rev-vdW-DF2 with HSE06 band edges run on monoclinic Ga2O3, calcium substitutional on gallium (CaGa), on the 4i site with 6 O neighbours at a mean 2.00 Å, with the pure elements as reservoirs (remark: not checked against measurements) finished: formation energy with the Fermi level at midgap = -0.44 eV, ground-state defect charge for EF − EV = Eg/2 = -1 e
r2SCAN-D4//ωB97X-D3(BJ) run on gas-phase dissociative ionization e⁻ + HfI(NMe2)3 → Hf(NMe2)3⁺ + I + 2 e⁻ (remark: not checked against measurements) finished: 0 K thermochemical threshold energy = 9.49 eV
transition-state theory on optB88-vdW//r2SCAN+rVV10 run on amorphous Si2N2O surface model with NH2, OH and NH groups at respective areal densities of 1.7, 3.4 and 3.4 nm⁻², MoCl5 adsorbed on a full inhibitor layer of (dimethylamino)trimethylsilane (bound by SiMe3(NMe2) + H* → SiC3H9* + C2H7N; 2.5 per nm²), less one molecule per cell,, 1.18 nm² cell (remark: not checked against measurements; one patch of a glass that a learned potential made; the slab has a lower form; with estimated vibrations) finished: activation energy for molecular desorption from the Arrhenius equation at 400 °C = 0.75 eV, log10 k_des (k_des in s⁻¹) for desorption of the intact molecule at 250 °C = 9.3, log10 k_des (k_des in s⁻¹) for desorption of the intact molecule at 400 °C = 10.9, log10 k_des (k_des in s⁻¹) for desorption of the intact molecule at 550 °C = 11.9
r2SCAN with semicore states run on underdense amorphous InGaZnO4 of density 5.53 g/cm³, O atom (bonded to 1 In and 2 Ga at 1.83 to 2.08 Å), defect-free, quenched sample 4 (remark: such values missed their lab check; a learned potential made the glass) finished: ¹⁷O C_Q = 5.61 MHz
CCSD(T)//ωB97X-D3(BJ) run on dipolar dissociation (DD) channel e⁻ + SiOF2 → O⁻ + [SiF2]⁺ + e⁻ (gas phase) (remark: not checked against measurements) finished: 0 K thermochemical threshold energy = 14.60 eV
r2SCAN + T-matrix and Boltzmann transport run on 4H-SiC, chlorine substitutional on carbon (ClC), 4H polytype, hexagonal (h) C site, charge +3, no free-carrier scattering, averaged over directions (remark: this method missed its lab check on dopants that give free carriers; the defect's scattering is probably a little low) finished: defect density required to reduce the lattice thermal conductivity by 10% at room temperature = 6.1e+18 cm^-3, defect density required to reduce the lattice thermal conductivity by 50% at room temperature = 1.2e+20 cm^-3
rev-vdW-DF2 run on transition-state structure for O diffusing into TaSi2(10-12) (Si termination), 1.0 O atoms/nm², between its most stable site on the surface and that up to 2.15 Å deep finished: maximum displacement of the host atoms = 0.93 Å, lattice distortion energy of the host = 1.72 eV
HSE06 run on w-GaN:Sc with Sc at 12.5% of cation sites, stress-free, one quasi-random Ga42Sc6N48 cell (remark: not checked against measurements) finished: piezoelectrically stiffened longitudinal sound velocity along the c axis = 7.76 km/s
harmonic transition-state theory on RPBE//rev-vdW-DF2 run on CH3CH2CH2CH3* dissociation to CH3CH2CH2CH2* + H* at the (0001) surface of cobalt finished: 300 °C reverse rate constant per site at unit coverages, log10(k/s⁻¹) = 7.4, log10 of the reaction probability per gas-surface collision at 300 °C = -15.7
r2SCAN+rVV10 run on low-density amorphous SiO2, one HCl molecule, at one cell's bottleneck, in a ring of 8 Si and 8 O atoms, centred 2.79 Å from the nearest atom of the undisturbed glass, closest contact H to O 1.77 Å, at the transition state (remark: the glass is a bond-switching model; the top is approximate, as no saddle converged) finished: net Bader charge on the molecule = -0.02 e, intramolecular bond length = 1.293 Å, largest single-atom displacement of the glass network = 0.21 Å, distortion energy of the glass matrix = 0.10 eV
r2SCAN+rVV10 run on isolated Na atom on free-standing monolayer 1H-MoS2 containing a tilt grain boundary of misorientation angle 21.8° made of 5- and 7-membered rings with Mo-Mo homoelemental bonds, at the transition state for passing through finished: distance of the atom from the monolayer mid-plane = 0.00 Å, electrons lost by Na according to Bader charge analysis = 0.74 e, shortest Na–Mo interatomic distance = 2.48 Å, shortest Na–S interatomic distance = 2.51 Å, energy penalty for distorting the sheet = 1.61 eV
transition-state theory on ωB97M-V//r2SCAN+rVV10 run on amorphous Al2O3 with 7.2 OH per nm², reaction O-H* + Mo(NtBu)2(NMe2)2 → O-Mo(NtBu)2(NMe2)* + HNMe2 (Mo(NtBu)2(NMe2)2 = bis(tert-butylimido)bis(dimethylamido)molybdenum) at a full inhibitor layer of ethanol (bound by EtOH + OH* → C2H5O* + H2O; 5.4 per nm²), less one molecule per cell,, 1.11 nm² cell, gas at 10 Pa (remark: not checked against measurements; crowded by its periodic images; from a constrained structure, not a true saddle; one patch of a glass that a learned potential made; the slab has a lower form; the top may be a constrained point on the way into the layer; with estimated vibrations) finished: log10 of the net rate per site in s⁻¹ at 150 °C, for this reaction in the absence of competing ones = -22.0, log10 of the net rate per site in s⁻¹ at 250 °C, for this reaction in the absence of competing ones = -19.3, log10 of the net rate per site in s⁻¹ at 350 °C, for this reaction in the absence of competing ones = -17.4
RPBE//rev-vdW-DF2 run on the reaction MoO2F* → MoOF* + O* on Mo(321) (remark: this method puts whole depositions too far uphill) finished: energy change of the surface reaction, each species adsorbed on its own = -0.35 eV
HSE06 ΔSCF on r2SCAN geometries run on baddeleyite-type HfO2, pair made of a fluorine substitutional on oxygen and an oxygen vacancy (FO–VO), charge +1, on the O site with 4 Hf at 2.14 to 2.25 Å and the O site with 3 Hf at 2.04 to 2.14 Å, atom: F with 3 Hf at 2.15 to 2.28 Å and 6 O at 2.48 to 2.77 Å, part of the defect (remark: such values missed their lab check, which had only other elements) finished: F 1s BE shift referenced to the fluorine-on-oxygen defect with charge +1 = -0.10 eV
r2SCAN+rVV10 run on (0001)-oriented wurtzite Al0.67Sc0.33N between shorted (111)-oriented aluminum electrodes, 8 cation planes thick, ordered alloy with zigzag chains of the rarer cation, fcc Al strained to fit the film, abrupt single-domain model, with 1/3 H added for each outermost cation at its top interface, polarized away from the top interface, at the interface that the polarization points toward (remark: not checked against measurements; an electrode reconstructed) finished: interfacial separation (outermost film cations to first electrode plane) = 2.70 Å, interface-plane rumpling on the electrode side = 0.07 Å, net Bader charge on the half of the electrode adjacent to the interface = -2.92 e/nm², average atoms-in-molecules (AIM) charge q(N) of the film's outermost nitrogen = -2.24 e, height of the film's outermost N atom relative to its last cation plane = -0.51 Å
r2SCAN run on bixbyite In2O3 (Ia-3, cubic), gallium interstitial migration, path: the lowest for long-range travel, charge +3 (remark: a rival form or path lies close; it may have changed its form; not checked against measurements) finished: Em at -2% biaxial (001) in-plane strain, most favourable orientation = 0.771 eV, Em at +2% biaxial (001) in-plane strain, most favourable orientation = 0.872 eV
ωB97M-V/SMD//B3LYP-D4 run on Si-Si scission by OH⁻(aq) (Si model cluster: SiH2(OH)-SiF3), 3 further explicit waters, etchant at 1 mol/L, associative path (remark: this method missed its lab check; the change with temperature is unreliable) finished: Gibbs free energy barrier at 80 °C (largest rise from the reactants or any preceding minimum) = 52.7 kJ/mol, base-10 logarithm of the per-bond Eyring rate in s⁻¹ at 80 °C and an etchant concentration of 1 mol L⁻¹ = 5.1
PBE0-D3(BJ)//ωB97X-D3(BJ) run on gaseous WF5(OtBu), name: (tert-butoxo)pentafluorotungsten (remark: not checked against measurements) finished: ionisation energy (vertical) = 11.52 eV, VEA = 1.67 eV, AEA = 2.19 eV, E(neutral) − E(anion) at the anion's equilibrium geometry = 2.83 eV
RPBE at r2SCAN's lattice run on Si, pair made of a carbon substitutional and nitrogen at an interstitial site (C_{Si}–N_{i}), charge 0, C1 symmetry, local vibrational mode: the highest of 5 finished: harmonic vibrational frequency (64-site supercell, single k-point) = 838 cm-1
binary-encounter-Bethe (BEB) theory on Hartree-Fock orbitals with an ωB97M-V threshold run on gaseous SnCl3Br, name: bromotrichlorotin (remark: not checked against measurements) finished: σ_max (total electron-impact ionization) = 15.7 Å², electron impact energy at maximum σ_ion = 68 eV
PBEsol run on rutile cell of 16 TiO2 formula units with 2 Ti replaced with Al and 1 O atom removed, lowest arrangement found, (101) film clamped to the lattice of SnO2, space group P1, the ideal rutile cell's axes (remark: not checked against measurements; the rutile cell can't hold a distortion that may lower it; for one orientation of the dopants) finished: cell parameter a = 4.757 Å, length of lattice vector b = 4.769 Å, lattice constant c = 2.909 Å, cell volume per formula unit = 32.91 Å³, max. cell-angle deviation from 90° = 4.1 degrees
r2SCAN run on amorphous GaZnO_x (Ga/Zn = 1/5), Zn atom (neighbours O at 1.87, 1.94, 2.00 and 2.07 Å; nearest metal Zn at 3.02 Å; 2.45 Å from the defect) at interstitial H (charge +1; as a hydroxyl; nearest metals Zn at 2.3 Å, Zn at 2.4 Å, Zn at 2.5 Å, Zn at 2.7 Å and Zn at 3.0 Å) (remark: not checked against measurements; a learned potential made the glass; without the cell's charged background, about 0.2 eV higher per unit of positive charge; with the core hole its sign may differ) finished: initial-state Zn 1s core-level binding energy shift relative to the Zn average in the defect-free film = -0.14 eV, defect-induced initial-state shift in the Zn 1s binding energy of the same atom = 0.39 eV
B2GP-PLYP-D3(BJ)//ωB97X-D3(BJ) run on gas-phase dissociative ionization e⁻ + Ru(allyl)2(CO) → Ru(allyl)(CO)⁺ + allyl + 2 e⁻ (remark: not checked against measurements) finished: 0 K thermochemical threshold energy = 10.08 eV
RPBE run on orthorhombic Si1 Ti1 (Pnma, orthorhombic), Ti_Si-V_Si pair (remark: not checked against measurements; uses lower magnetic states in which it wasn't relaxed) finished: E_bind (energy released on pairing) for Si vacancy and Ti on Si's site = 0.78 eV